DFT results

Calculations on the reaction [C5H13O2Si]* + Ru(dmbd)(CO)3 → [C5H13O2Si]Ru(dmbd)(CO)2* + CO (Ru(dmbd)(CO)3 = tricarbonyl(2,3-dimethylbutadiene)ruthenium) at a full inhibitor layer of trimethoxy(propyl)silane (bound by Si(nPr)(OMe)3 + H* → SiC5H13O2* + CH4O; 2.8 per nm²) on amorphous SiO₂ with 4.1 OH/nm² (lateral cell area 1.45 nm², under 10 Pa of gas) with transition-state theory on ωB97M-V//r²SCAN+rVV10 (remark: not checked against measurements; one patch of a glass that a learned potential made; the slab has a lower form; with estimated vibrations) yield an activation energy of the reaction from the adsorbed state, from the local Arrhenius slope at 250 °C of 1.86 eV, a log k (base 10, k in s⁻¹) for the surface reaction from the adsorbed state at 250 °C of -6.9, a log10(k_−1/s⁻¹) for the reverse step at 250 °C of 9.1 and a log10 of the probability of reaction per gas-surface collision at 250 °C of -20.0.
Calculations on the reaction Mo(CO)6 → Mo(CO)5* + CO on β-Si3N4(0001) with 6.0 OH and 6.0 NH per nm² (1.50 nm² cell, gas at 10 Pa) with transition-state theory on HSE06-D3(BJ)//r²SCAN+rVV10 (remark: r2SCAN+rVV10 missed its lab check on sticking probabilities; the slab has a lower form) yield an activation energy of the reaction from the adsorbed state, from the local Arrhenius slope at 250 °C of 1.47 eV, a log k (base 10, k in s⁻¹) for the surface reaction from the adsorbed state at 250 °C of -1.0, a log10(k_−1/s⁻¹) for the reverse step at 250 °C of 8.0 and a log10 of the probability of reaction per gas-surface collision at 250 °C of -12.8.
With transition-state theory on rev-vdW-DF2//r²SCAN+rVV10, we obtain for the reaction [C5H9O2]* + Ru(EtCp)2 → EtCp* + [C5H9O2]Ru(EtCp)* (Ru(EtCp)2 = bis(ethylcyclopentadienyl)ruthenium) at a full inhibitor layer of pivalic acid (bound by tBuCOOH → C5H9O2* + ½ H2; 3.9 per nm²), less one molecule per cell, on clean TiN(100) surface (lateral cell area 1.78 nm², under 10 Pa of gas) (remark: not checked against measurements; a lower path may exist; a structure isn't fully relaxed; from a constrained structure, not a true saddle; its electronic state is in doubt; with estimated vibrations) an activation energy of the reaction from the adsorbed state, from the local Arrhenius slope at 250 °C of 7.45 eV and a log k (base 10, k in s⁻¹) for the surface reaction from the adsorbed state at 250 °C of -58.3.
With transition-state theory on HSE06-D3(BJ)//r²SCAN+rVV10, we obtain for the reaction Ru(C5H5)(C5H4)* + H2 → RuH(C5H4)* + CpH on Cu2O(100) with 5.6 bridging OH per nm² (a model of copper's native oxide), carrying the product of RuCp2 → C10H9Ru* + H* (by C-H scission, and then H2O leaves to the gas, taking the surface's OH with it) (lateral cell area 1.43 nm², under 10 Pa of gas) (remark: not checked against measurements; the precursor's own reaction is doubtful) an activation energy of the reaction from the adsorbed state, from the local Arrhenius slope at 250 °C of 1.70 eV, a log k (base 10, k in s⁻¹) for the surface reaction from the adsorbed state at 250 °C of -5.4, a log10(k_−1/s⁻¹) for the reverse step at 250 °C of 11.1 and a log10 of the probability of reaction per gas-surface collision at 250 °C of -23.9.
Calculations on the reaction HfCp(NMe2)3 → C11H22HfN3* + H* (by C-H scission; HfCp(NMe2)3 = (cyclopentadienyl)tris(dimethylamido)hafnium) at a full inhibitor layer of butyl(dimethylamino)dimethylsilane (bound by SiMe2(nBu)(NMe2) → SiC8H20N* + ½ H2; 1.3 per nm²) on clean (111) facet of Cu (lateral cell area 1.48 nm², under 10 Pa of gas) with transition-state theory on optB88-vdW//r²SCAN+rVV10 (remark: not checked against measurements; with estimated vibrations) yield an activation energy of the reaction from the adsorbed state, from the local Arrhenius slope at 250 °C of 1.18 eV, a log k (base 10, k in s⁻¹) for the surface reaction from the adsorbed state at 250 °C of 1.4 and a log10 of the probability of reaction per gas-surface collision at 250 °C of -7.9.
Calculations on the reaction MoCl5 → MoCl4* + Cl* at a full inhibitor layer of diethyl sulfide (bound by Et2S → C2H5S* + C2H5*; 2.6 per nm²), less one molecule per cell, on bare Mo(110) (1.54 nm² cell, gas at 10 Pa) with transition-state theory on optB88-vdW//r²SCAN+rVV10 (remark: not checked against measurements; an unconfirmed saddle; the inhibitors move aside, over an unknown barrier; the reference layer relaxed to a lower form; with estimated vibrations) yield an activation energy of the reaction from the adsorbed state, from the local Arrhenius slope at 400 °C of 0.41 eV, a log k (base 10, k in s⁻¹) for the surface reaction from the adsorbed state at 400 °C of 10.1 and a log10 of the gross forward rate per site in s⁻¹ at 400 °C, not corrected for the reverse reaction of 4.1.
With transition-state theory on r²SCAN+rVV10, we obtain for the reaction Hf(NO3)4 → HfN4O12* (with its ring open) at a full inhibitor layer of acetic acid (bound by AcOH → C2H3O2* + ½ H2; 7.6 per nm²), less one molecule per cell, on clean (0001) facet of Ru (lateral cell area 1.57 nm², under 10 Pa of gas) (remark: not checked against measurements; from a constrained structure, not a true saddle; the adsorbed precursor is ionized, so this holds only at about one per cell; the top may be a constrained point on the way into the layer; with estimated vibrations) an activation energy of the reaction from the adsorbed state, from the local Arrhenius slope at 250 °C of 0.32 eV, a log10 A (s⁻¹), reaction from the adsorbed state, 250 °C of 12.3 and a log k (base 10, k in s⁻¹) for the surface reaction from the adsorbed state at 250 °C of 9.2.
Calculations on the reaction O-H* + MoO2Cl2 → O-MoO2Cl* + HCl at a full inhibitor layer of acetic acid (bound by AcOH + OH* → C2H3O2* + H2O; 3.9 per nm²), less one molecule per cell, on amorphous Ta2O5 with 4.7 OH per nm² (1.27 nm² cell, gas at 10 Pa) with transition-state theory on optB88-vdW//r²SCAN+rVV10 (remark: not checked against measurements; from a constrained structure, not a true saddle; one patch of a glass that a learned potential made; the slab has a lower form; with estimated vibrations) yield an activation energy of the reaction from the adsorbed state, from the local Arrhenius slope at 400 °C of 1.33 eV, a log k (base 10, k in s⁻¹) for the surface reaction from the adsorbed state at 400 °C of 3.3 and a log10 of the probability of reaction per gas-surface collision at 400 °C of -2.5.
With transition-state theory on rev-vdW-DF2//r²SCAN+rVV10, we obtain for the reaction N-H* + Hf(OtBu)4 → N-Hf(OtBu)3* + tBuOH (Hf(OtBu)4 = tetrakis(tert-butoxo)hafnium) on AlN(0001) with 75% of the surface Al atoms bearing NH₂ and 25% bearing NH₃ (lateral cell area 1.00 nm², under 10 Pa of gas) (remark: this method missed its lab check on sticking probabilities; crowded by its periodic images; the polar slab has an unscreened field) an activation energy of the reaction from the adsorbed state, from the local Arrhenius slope at 250 °C of 1.28 eV, a log k (base 10, k in s⁻¹) for the surface reaction from the adsorbed state at 250 °C of -4.2, a log10(k_−1/s⁻¹) for the reverse step at 250 °C of 13.0 and a log10 of the probability of reaction per gas-surface collision at 250 °C of -14.9.
Calculations on the reaction HfCl4 → HfCl3* + Cl* on bare amorphous Al2O3 (1.11 nm² cell, gas at 10 Pa) with transition-state theory on rev-vdW-DF2//r²SCAN+rVV10 (remark: this method missed its lab check on sticking probabilities; one patch of a glass that a learned potential made) yield an activation energy of the reaction from the adsorbed state, from the local Arrhenius slope at 250 °C of 0.45 eV, a log k (base 10, k in s⁻¹) for the surface reaction from the adsorbed state at 250 °C of 7.8, a log10(k_−1/s⁻¹) for the reverse step at 250 °C of 6.2 and a log10 of the gross forward rate per site in s⁻¹ at 250 °C, not corrected for the reverse reaction of 4.1.
Calculations on the reaction Ru(tmm)(CO)3 → Ru(tmm)(CO)2* + CO* (Ru(tmm)(CO)3 = tricarbonyl(trimethylenemethane)ruthenium) at a full inhibitor layer of trimethoxy(propyl)silane (bound by Si(nPr)(OMe)3 → SiC5H13O2* + CH3O*; 1.3 per nm²) on clean C54-TiSi₂(001) surface (lateral cell area 1.57 nm², under 10 Pa of gas) with transition-state theory on optB88-vdW//r²SCAN+rVV10 (remark: not checked against measurements; from a constrained structure, not a true saddle; the inhibitors move aside, over an unknown barrier; the slab has a lower form; the top may be a constrained point on the way into the layer; with estimated vibrations) yield an activation energy of the reaction from the adsorbed state, from the local Arrhenius slope at 250 °C of 0.39 eV, a log k (base 10, k in s⁻¹) for the surface reaction from the adsorbed state at 250 °C of 9.7, a log10(k_−1/s⁻¹) for the reverse step at 250 °C of 6.5 and a log10 of the gross forward rate per site in s⁻¹ at 250 °C, not corrected for the reverse reaction of 2.7.
With transition-state theory on r²SCAN+rVV10, we obtain for the reaction Ru(tmm)(CO)3 → Ru(tmm)(CO)2* + CO (Ru(tmm)(CO)3 = tricarbonyl(trimethylenemethane)ruthenium) at a full inhibitor layer of aniline (bound by aniline + OH* → C6H6N* + H2O; 2.3 per nm²), less one molecule per cell, on hydroxylated monoclinic ZrO2(-111), with 4.5 bridging OH per nm² (1.33 nm² cell, gas at 10 Pa) (remark: not checked against measurements; an unconfirmed saddle; with estimated vibrations) an activation energy of the reaction from the adsorbed state, from the local Arrhenius slope at 250 °C of 1.90 eV, a log10 A (s⁻¹), reaction from the adsorbed state, 250 °C of 13.1, a log k (base 10, k in s⁻¹) for the surface reaction from the adsorbed state at 250 °C of -5.3, a log10(k_−1/s⁻¹) for the reverse step at 250 °C of 7.3 and a log10 of the probability of reaction per gas-surface collision at 250 °C of -13.1.
With transition-state theory on r²SCAN+rVV10, we obtain for the reaction MoCl5 → MoCl4* + Cl* at a full inhibitor layer of (dimethylamino)trimethylsilane (bound by SiMe3(NMe2) + H* → SiC3H9* + C2H7N; 2.7 per nm²) on amorphous WO₃ with 4.1 OH/nm² (model of the native oxide on W) (lateral cell area 1.46 nm², under 10 Pa of gas) (remark: not checked against measurements; a higher saddle may lie on the way; an unconfirmed saddle; one patch of a glass that a learned potential made; with estimated vibrations) an activation energy of the reaction from the adsorbed state, from the local Arrhenius slope at 400 °C of 1.03 eV, a log10 A (s⁻¹), reaction from the adsorbed state, 400 °C of 11.1, a log k (base 10, k in s⁻¹) for the surface reaction from the adsorbed state at 400 °C of 3.4 and a log10 of the gross forward rate per site in s⁻¹ at 400 °C, not corrected for the reverse reaction of -6.6.
With transition-state theory on rev-vdW-DF2//r²SCAN+rVV10, we obtain for the reaction O-H* + Hf(NMe2)4 → O-Hf(NMe2)3* + HNMe2 (Hf(NMe2)4 = tetrakis(dimethylamido)hafnium) at a full inhibitor layer of 3-hexyne (bound by hexyne + H* → C6H11*; 2.5 per nm²), less one molecule per cell, on amorphous HfO₂ with 6.7 OH/nm² (lateral cell area 1.19 nm², under 10 Pa of gas) (remark: not checked against measurements; one patch of a glass that a learned potential made; with estimated vibrations) an activation energy of the reaction from the adsorbed state, from the local Arrhenius slope at 250 °C of 0.31 eV, a log k (base 10, k in s⁻¹) for the surface reaction from the adsorbed state at 250 °C of 5.1, a log10(k_−1/s⁻¹) for the reverse step at 250 °C of 6.0 and a log10 of the probability of reaction per gas-surface collision at 250 °C of -6.8.
Calculations on the reaction MoO2Cl2 → MoO2Cl* + Cl* at a full inhibitor layer of acetic acid (bound by AcOH → C2H3O2* + ½ H2; 6.8 per nm²), less one molecule per cell, on clean (0001) facet of Co (lateral cell area 1.47 nm², under 10 Pa of gas) with transition-state theory on r²SCAN+rVV10 (remark: not checked against measurements; the inhibitors move aside, over an unknown barrier; with estimated vibrations) yield an activation energy of the reaction from the adsorbed state, from the local Arrhenius slope at 400 °C of 0.12 eV, a log10 A (s⁻¹), reaction from the adsorbed state, 400 °C of 13.2, a log k (base 10, k in s⁻¹) for the surface reaction from the adsorbed state at 400 °C of 12.3, a log10(k_−1/s⁻¹) for the reverse step at 400 °C of 10.4 and a log10 of the gross forward rate per site in s⁻¹ at 400 °C, not corrected for the reverse reaction of 4.2.
Calculations on the reaction SiMe2(nOct)(NMe2) → C12H28NSi* + H* (by C-H scission; SiMe2(nOct)(NMe2) = (dimethylamino)dimethyl(octyl)silane) on bare W(110) (1.48 nm² cell, gas at 10 Pa) with transition-state theory on optB88-vdW//r²SCAN+rVV10 (remark: r2SCAN+rVV10 missed its lab check on sticking probabilities; crowded by its periodic images) yield an activation energy of the reaction from the adsorbed state, from the local Arrhenius slope at 250 °C of 0.31 eV, a log k (base 10, k in s⁻¹) for the surface reaction from the adsorbed state at 250 °C of 9.3, a log10(k_−1/s⁻¹) for the reverse step at 250 °C of 3.2 and a log10 of the probability of reaction per gas-surface collision at 250 °C of 0.0.